Simulation summary

Compound, Symmetry, Case, Method, Remark, Result
"initially bare GaAs(110), after adsorbing 17.7 F per nm²", -, 1.35 nm² cell, r2SCAN+rVV10, "a rebuilt layer, which a real surface needn't reach", "initial mean Bader charge of surface Ga later bonded to 1 added F 0.73 e; mean Bader charge of surface Ga bonded to 1 added F, after modification 1.10 e; mean interatomic distance, prior to modification, along the Ga–As back bonds that stay intact, for surface Ga binding 1 added F 2.460 Å; final mean length of surviving Ga–As back bonds at surface Ga coordinated by 1 added F 2.457 Å"
non-crystalline Ga-Zn oxide of metal composition Ga:Zn = 2:1, -, "H atom (of a hydroxyl; nearest O at 0.987 and 1.87 Å; its O has Ga at 1.90 Å (which has 4 O), Zn at 1.98 Å (4 O), Zn at 2.46 Å (3 O)) at interstitial H (charge -1; as a hydroxyl; nearest metals Ga at 2.4 Å, Zn at 2.5 Å, Zn at 2.6 Å, Zn at 2.6 Å and Ga at 2.7 Å)", HSE06 on r2SCAN geometries, "such values missed their lab check, which had only other elements; a learned potential made the glass; metals trap two of the electrons; includes a lasting rearrangement of the glass", NQCC C_Q for ²H 0.228 MHz; EFG asymmetry parameter η 0.05
hexagonal Os, "P63/mmc, hexagonal", substitutional Cd, optB86b-vdW on r2SCAN geometries, not checked against measurements, Cd defect formation energy (reference: elemental bulk Cd) 2.51 eV
TiC, Fm-3m, "P trapped at a vacancy of Ti, P next to 4 C, host C displaced off the lattice sites, including the vacancy's formation, P taken from PH3 with release of H2, removed Ti referred to the pure element", RPBE on rescaled r2SCAN geometries, not checked against measurements, dissolution energy neglecting zero-point vibrations 4.71 eV; impurity solution energy after r2SCAN zero-point correction 4.57 eV
aqueous cleavage of the Si-P bond of SiH2(OH)-PH2 (a cluster model of phosphorus-doped silicon) by HF with H3O⁺, -, "3 extra explicit H2O, [preassociated etchant] = 1 M, associative mechanism", ωB97M-V/SMD//B3LYP-D4, this method missed its lab check; the change with temperature is unreliable, Gibbs free energy of activation ΔG‡ at 80 °C for the greatest climb from the reactants or any previously reached minimum 62.5 kJ mol⁻¹; log10(k_Eyring/s⁻¹) per bond at 80 °C with 1 mol/L pre-associated etchant 3.6
"amorphous Si2N2O with 1.7 NH2, 3.4 OH and 3.4 NH per nm²", -, "etch step (*NH)(*O)SiF2 + HF(g) → (*NH)SiF3 + *OH (HF breaking the Si-O back bond, with a neighbouring group of the surface as the proton's relay; once the site has reacted with 1 HF), at the Si that starts bonded to F at 1.58, F at 1.60, O at 1.62 and N at 1.68 Å, whose 1.62 Å bond breaks, 1.18 nm² cell", rev-vdW-DF2//r2SCAN+rVV10, "not checked against measurements; one patch of a glass that a learned potential made; one site of one small amorphous model; the surface is metastable, as it has a lower form", "reactant adsorption energy (negative if bound) -0.99 eV; reaction energy E_rxn of product formation at the best site located, referenced to infinitely separated reactants -0.73 eV"
ordered Hf0.5Zr0.5O2, "Pc, monoclinic", "substitutional W impurity at the Hf site adjacent to a substitutional N impurity at the O site, polar orthorhombic phase, Hf and Zr in alternate (001) planes, charge -1, spin 1, on the O site with 2 Hf and 2 Zr at a mean 2.19 Å, about C1 symmetry, nucleus: O with 1 W at 2.06 Å, 1 Hf at 2.13 Å and 1 Zr at 2.14 Å, 2.06 Å from the atom with the most spin", HSE06, -, l = 1 component of the spin population in the atom's PAW sphere 0.012 electrons
o-Hf0.5Zr0.5O2(100) on a-SiO2, -, O atom (bonded to 1 Zr at 1.93 Å and 1 Hf at 1.94 Å with an angle of 126°; 2.5 Å from the defect's centre; 0.5 Å into the orthorhombic Hf0.5Zr0.5O2 from the interface) at an O vacancy (charge 0; 3.0 Å into the orthorhombic Hf0.5Zr0.5O2 from the interface) in a stack, r2SCAN ΔSCF on HSE06 geometries, atoms' shifts narrowly missed their lab check; one small model of the interface; the alloy is an ordered stand-in, ΔE_B(O 1s) relative to the same atom in the defect-free system -0.07 eV